{"compound": "HfZrO4", "space_group": "Cmmm", "system": "Sc on Zr's site", "method": "HSE06", "shortest Sc–O separation, defect charge +1 [angstrom]": 1.99, "Sc dopant offset from the lattice site at q = +1 [angstrom]": 0.30, "shortest Sc–O separation, defect charge -1 [angstrom]": 2.12, "Sc dopant offset from the lattice site at q = -1 [angstrom]": 0.00}
{"compound": "(001)-oriented anatase TiO2 after surface hydroxylation (4.7 × 10¹⁴ terminal OH groups/cm²)", "system": "N atom (bonded to 2 C, and to Ti of the surface) of intact adsorbed pyridine, θ = 0.78 nm⁻²", "method": "HSE06 ΔSCF on r2SCAN+rVV10 geometries", "remark": "the real surface's full reconstruction is left out", "N 1s core ionization energy (relative to the vacuum level of the surface with no adsorbate, calibrated using one experimental peak) [eV]": 405.11}
{"compound": "reaction HCl* → Cl* + H* on Si-terminated IrSi(011) (axes b < a < c) precovered with 5.1 OH per nm²", "system": "periodic surface cell of 1.57 square nanometres", "method": "harmonic transition-state theory on r2SCAN+rVV10//rev-vdW-DF2", "remark": "the same calculation in rev-vdW-DF2 missed its lab check on clean surfaces' barriers", "log10(k_f/s⁻¹) at 200 °C": 11.6, "log10(k_f/s⁻¹) at 300 °C": 11.7, "log10(k_f/s⁻¹) at 400 °C": 11.8, "log10 of the site-normalized backward rate constant in s⁻¹ at unit coverages, 300 °C": 4.7}
{"compound": "monoclinic ZrO2", "space_group": "P21/c", "system": "Rh on Zr's site, charge 0, spin 1/2, about C1 symmetry, nucleus: Zr with 7 O at 2.06 to 2.28 Å, 3.41 Å from the atom with the most spin", "method": "PBEsol on HSE06 geometries", "remark": "hardly checked against measurements for such a metal; the isotropic part is numerically unsure by about 3 MHz; the isotropic part lacks core polarization", "isotropic component of the ⁹¹Zr hyperfine tensor [MHz]": -7.33}
{"compound": "Ir(C2H4)2(acac)/Ir(100)", "system": "acac: acetylacetonate", "method": "detailed balance with unit sticking on r2SCAN+rVV10//rev-vdW-DF2", "remark": "the same calculation in rev-vdW-DF2 missed its lab check on binding energies", "log10(k_des/s⁻¹) at 200 °C": -25.9, "log10(k_des/s⁻¹) at 300 °C": -17.9, "log10(k_des/s⁻¹) at 400 °C": -12.3}
{"compound": "4H-silicon carbide", "system": "substitutional scandium impurity at the silicon site complexed with a substitutional oxygen impurity at the carbon site, minimum-energy configuration at every charge state", "method": "DD-r2SCAN", "remark": "not checked against measurements", "P_min (q = 0), lowest principal value of the elastic dipole tensor P_ij (P > 0 for expansion) [eV]": 7.8, "middle principal value of the elastic dipole tensor P_ij at q = 0 (positive = expands the crystal) [eV]": 10.4, "largest eigenvalue of the defect force-dipole tensor at charge 0 (positive when the defect expands the lattice) [eV]": 25.3}
{"compound": "an N dangling bond (backed by three Ga) with Se in place of the N near the interface of Al2SiO5 on GaN(0001)", "system": "1.2 Å into the GaN from interface 2, the N face, (000-1), of GaN against Al2SiO5", "method": "r²SCAN", "remark": "one site in one model; shallow levels aren't counted; includes a wider rearrangement of the stack; the carrier is trapped on other atoms nearby", "equilibrium trap charge state with the Fermi level at E_v of GaN [e]": 1, "thermodynamically stable charge state at E_F = E_CBM in GaN [e]": 0.00}
{"compound": "a single Cu adatom at a close-packed step of Pt(100)", "method": "transition-state theory on RPBE with r2SCAN+rVV10's prefactor", "remark": "the same calculation in r2SCAN+rVV10 missed its lab check on barriers; the prefactor is assumed, and may be tenfold off", "single-path rate of adatom descent at the step via atomic exchange at 25 °C [s⁻¹]": 2.3e-05, "single-path rate of adatom descent at the step via atomic exchange at 100 °C [s⁻¹]": 0.068, "single-path rate of adatom descent at the step via atomic exchange at 250 °C [s⁻¹]": 600, "single-path rate of adatom descent at the step via atomic exchange at 400 °C [s⁻¹]": 92000}
{"compound": "clean Si(100)-p(2×2) with buckled dimers", "system": "one impact of a neutral 25 eV Ar atom, θ = 75°, impact parameters 1.56 Å to the topmost Si and 1.55 Å to Si at 0.7 Å below the top, T = 0 K, depth z positive into the slab from the highest host atom, z < 0 above it", "method": "r2SCAN molecular dynamics", "remark": "one trajectory, not a mean", "projectile kinetic energy at 36.7 fs [eV]": 24.63, "projectile kinetic energy at 42.7 fs [eV]": 23.56, "projectile kinetic energy at 52.7 fs [eV]": 21.10, "projectile kinetic energy at 74.8 fs [eV]": 20.75, "projectile kinetic energy at 108.2 fs [eV]": 19.63, "projectile kinetic energy at 141.3 fs [eV]": 20.07}
{"compound": "α-cristobalite SiO2(101) with a single-silanol density of 4.9 nm⁻²", "system": "reaction O-Zr(NEtMe)3* + H2O + H2O → O-Zr(NEtMe)2(OH)* + HNEtMe + H2O (co-reactant's ligand exchange; following O-H* + Zr(NEtMe)4 → O-Zr(NEtMe)3* + HNEtMe; the grafted Zr is bonded to one O and one OH of the surface), computational cell spanning 1.63 nm^2", "method": "rev-vdW-DF2//r2SCAN+rVV10", "remark": "r2SCAN+rVV10 missed its lab check on barriers; a barrierless path may exist; other bonds change too", "E(TS) − E(adsorbed reactants) [eV]": 0.39, "E(TS) − E(separated reactants) [eV]": -0.91, "reverse activation barrier E_a,r with respect to the adsorbed products [eV]": 1.13, "effective activation barrier E_eff (maximum height of any state above any preceding state, desorption included) [eV]": 0.53}
{"compound": "the reaction CHOH* → HCO* + H* on Hf/N-terminated HfN(100)", "method": "rev-vdW-DF2", "remark": "this method missed its lab check", "forward barrier E_a,fwd, referenced to the adsorbed reactant [eV]": 0.59}
{"compound": "clean C54-TiSi2(001) slab", "system": "C atom (in C2H6N; bonded to 3 H and N; one of 2 alike) of reacted ZrCp(NMe2)3 (split into C9H17N2Zr (on Si and Ti) and C2H6N (on Ti)), θ = 0.64 nm⁻²", "method": "RPBE ΔSCF on r2SCAN+rVV10 geometries", "remark": "not checked against measurements; the thin slab distorts; the surface is metastable, as it has a lower form; other products may be lower", "C 1s BE shift (adsorbate-free surface WF added, ref. C bonded to 3 H and N in ZrCp(NMe2)3 gas) [eV]": -1.72}
{"compound": "Mg3CdTe4", "space_group": "P-43m", "system": "silver at an interstitial site, ordered alloy, at the chemical-potential limit that minimizes the defect formation energy, μ_Ag = 0 eV referenced to the element", "method": "r2SCAN+rVV10 with HSE06 band edges", "remark": "a lower state may be missing; not checked against measurements", "formation energy (charge +1, Fermi level at VBM) [eV]": -0.56, "formation energy (charge 0, Fermi level at VBM) [eV]": 2.04, "E_form (E_F at midgap) [eV]": 0.82}
{"compound": "corundum (aluminum oxide)", "system": "cobalt at an interstitial site, charge +1, spin 1, about S6 symmetry, nucleus: Co with 6 O at 2.05 Å and 2 Al at 2.18 Å, part of the defect and with the most spin", "method": "HSE06", "∫(ρ↑ − ρ↓) dV over the atom's Voronoi cell [electrons]": 1.840, "integrated p spin density inside the atomic PAW sphere [electrons]": 0.004, "d-orbital spin population in the atom's PAW sphere [electrons]": 1.837}
{"compound": "TS of the ligand exchange Al(CH3)2Cl(g) + SiH(CH3)3(g) → AlH(CH3)2(g) + SiCl(CH3)3(g)", "system": "reaction path with spin multiplicity 1", "method": "ωB97X-D3(BJ)", "r_Al–Cl (breaking bond) [angstrom]": 2.26, "Mayer bond order of the breaking Al–Cl bond": 0.66, "r_Si–H (breaking bond) [angstrom]": 1.75, "Mayer bond order of the breaking Si–H bond": 0.43, "forming Al–H bond length [angstrom]": 1.66, "Mayer bond index for the forming Al-H bond": 0.48}
{"compound": "diamond (carbon)", "system": "hydrogen at an interstitial site complexed with tin on a lattice site, minimum-energy configuration at every charge state", "method": "HSE06", "remark": "the pair may not be bound", "ΔE^f (q = -1, E_F = E_v, hydrostatic, ΔV/V_0 = -1.5%) [meV]": 959, "ΔE^f (q = -1, E_F = E_v, hydrostatic, ΔV/V_0 = +1.5%) [meV]": -938, "change in defect formation energy at -2% biaxial strain in the (001) plane, most favorable orientation, charge state -1, Fermi level at the VBM [meV]": 1636, "change in defect formation energy at +2% biaxial strain in the (001) plane, most favorable orientation, charge state -1, Fermi level at the VBM [meV]": -2665, "change in defect formation energy at -1% strain under uniaxial stress along [110] for charge state -1, most favorable orientation, Fermi level at the VBM [meV]": 360, "change in defect formation energy at +1% strain under uniaxial stress along [110] for charge state -1, most favorable orientation, Fermi level at the VBM [meV]": -810}
{"compound": "wurtzite gallium(III) nitride", "space_group": "P6_3mc", "system": "substitutional manganese impurity at the gallium site complexed with a substitutional fluorine impurity at the nitrogen site, charge -1, spin 5/2, about C1 symmetry, nucleus: Ga with 4 N at 1.92 to 1.95 Å, 3.24 Å from the atom with the most spin", "method": "PBEsol on HSE06 geometries", "⁶⁹Ga quadrupole coupling constant [MHz]": -8.63, "∫(ρ↑ − ρ↓) dV over the atom's Voronoi cell [electrons]": 0.011}
{"compound": "methylated silica glass (SiCOH) with equal numbers of methyl groups and Si atoms (simulation cell Si22C22O33H66)", "system": "reaction Si-CH3 + H2S → Si-SH + CH4 of one molecule with one Si-CH3 bond, at one 1.84 Å bond picked as typical, with the attacked Si bonded to O at 1.62, O at 1.63, O at 1.63 and C at 1.84 Å, and the leaving C to 3 H and 1 Si at angles of 111°, 111° and 111° to the bond, with the molecule beside it, before it reacts", "method": "r2SCAN+rVV10", "remark": "the glass is a bond-switching model", "Si–C distance (attacked atom to leaving atom) [angstrom]": 1.84, "Si–S distance (attacked atom to the molecule's S) [angstrom]": 4.57, "d(S_molecule–H_transferred) [angstrom]": 1.35, "distance between the leaving-group carbon and the transferring hydrogen [angstrom]": 4.41}
{"compound": "gas-phase dissociation Pt(MeCp)Me2(NH2)⁺ → PtMe2(NH2) + MeCp⁺", "method": "ωB97M-V//ωB97X-D3(BJ)", "remark": "not checked against measurements; a ground state's spin is unsure", "E_diss at 0 K [eV]": 3.72}
{"compound": "Ta4N3", "space_group": "I4/mmm", "system": "diffusion of interstitial beryllium, NaCl-derived structure with ordered structural vacancies", "method": "RPBE on r2SCAN geometries", "remark": "not checked against measurements; a lower path may be missing", "migration barrier within the (001) plane [eV]": 4.15, "upper bound on the migration barrier for three-dimensional diffusion [eV]": 4.52, "dissolution energy of Be at the rate-limiting saddle point (reference: bulk beryllium) [eV]": 5.44}
{"compound": "cuprite (copper(I) oxide)", "system": "substitutional magnesium impurity at the copper site complexed with a substitutional chlorine impurity at the oxygen site, minimum-energy configuration at every charge state", "method": "DD-r2SCAN", "remark": "the supercell may bias an open shell's anisotropy; not checked against measurements", "(dE_f/dε_∥)_min over orientations, (001) biaxial strain, tension positive, q = -1, E_F = E_VBM [meV/%]": -91, "(dE_f/dε_∥)_max over orientations, (001) biaxial strain, tension positive, q = -1, E_F = E_VBM [meV/%]": 92, "strain derivative of the defect formation energy for uniaxial stress along [110] (tensile strain positive), charge state -1, E_F at the VBM, minimum over defect orientations [meV/%]": -38, "max ∂E_form/∂ε for [110] uniaxial stress, tension positive, maximum taken over orientations, charge state q = -1, ε_F = VBM [meV/%]": 39}
{"compound": "a-ZrO2 on a-Al2O3", "system": "Zr atom (bonded to 6 O at 2.07 to 2.29 Å; 2.1 Å from the defect's centre; 4.8 Å into the amorphous ZrO2 from the other interface) at an O vacancy (charge 0; 5.5 Å into the amorphous ZrO2 from the interface) in a stack", "method": "r2SCAN ΔSCF on HSE06 geometries", "remark": "atoms' shifts narrowly missed their lab check; one small model of the interface", "Zr 3d BE shift (reference: mean peak position inside the amorphous ZrO2, defect absent) [eV]": -1.27}
{"compound": "ligand-exchange channel of the gas-phase Nb(CH3)3Cl2 + SiH3N(CH3)2 reaction leading to Nb(N(CH3)2)(CH3)2Cl2 + SiH3CH3", "method": "ωB97X-D3(BJ)", "activation entropy at 298 K and 1 bar relative to the separated reactants on the singlet surface [J/(mol K)]": -241.0, "ΔE_ZPE (singlet TS minus separated reactants) [kJ/mol]": 20.7}
{"compound": "bare W(110)", "system": "surface W atom (bonded to 10 W, and to 2 C of the adsorbate; 0.2 Å above the adsorbate-free surface's top heavy atom; one of 2 alike) beside intact adsorbed MgCp2, coverage 0.88 per nm²", "method": "RPBE ΔSCF on r2SCAN+rVV10 geometries", "remark": "its lab check passed, but had no case like this; partly dissociated, with a bond stretched by over 18%", "W 4f7/2 core-level binding energy relative to E_F (calibrated against one experimental peak) [eV]": 31.31, "W 4f7/2 relative binding energy (substrate line set to zero) [eV]": -0.08}